Cu3S2 (Cm) / DFT-r2SCAN / mean Bader basin volume V_Bader of Cu: 12.9 Å^3 / mean Bader basin volume V_Bader of S: 20.7 Å^3